Simulation summary

| Crystal | Case | Method | Remark | Result |
|---|---|---|---|---|
| a-Ta<sub>2</sub>O<sub>5</sub> with 4.7 OH/nm² | reaction O-AlEt2* + H2O → O-AlEt(OH)* + C2H6 (co-reactant's ligand exchange; following O-H* + AlEt3 → O-AlEt2* + C2H6; the grafted Al is bonded to one O and one OH of the surface), 1.27 nm² surface cell | transition-state theory on rev-vdW-DF2//r2SCAN+rVV10 | r2SCAN+rVV10 missed its lab check on barriers; a lower path may exist; one patch of a glass that a learned potential made | log10 of the rate of crossing the barrier in s⁻¹ (from the gas at 1 Torr, per free site, 100 °C) -0.1; log10 of the rate of crossing the barrier in s⁻¹ (from the gas at 1 Torr, per free site, 200 °C) 0.4; log10 of the rate of crossing the barrier in s⁻¹ (from the gas at 1 Torr, per free site, 300 °C) 0.7; log10 of the rate of crossing the barrier in s⁻¹ (from the gas at 1 Torr, per free site, 400 °C) 0.9; log10 of the rate constant of crossing the barrier in s⁻¹ (from the adsorbed state, 100 °C) 1.7; log10 of the rate constant of crossing the barrier in s⁻¹ (from the adsorbed state, 200 °C) 4.1 |
| fluorinated β-Ga<sub>2</sub>O<sub>3</sub>(010) slab with a terminal F density of 2.9 nm⁻² and a bridging F density of 8.7 nm⁻² | etch step *GaF2 + *O + HF(g) + H2O(g) → *GaF2-F + *O-H + H2O(g) (HF splitting its H-F bond over GaF2 and O, with H2O as the proton's relay), at a site with one Ga that starts bonded to F at 1.75, F at 1.99, O at 1.87, O at 1.87 and O at 2.05 Å, 1.37 nm² cell | r2SCAN+rVV10 | the surface is metastable, as it has a lower form | length of the new Ga-F bond in the product 1.79 Å; length of the new O-H bond in the product 0.98 Å |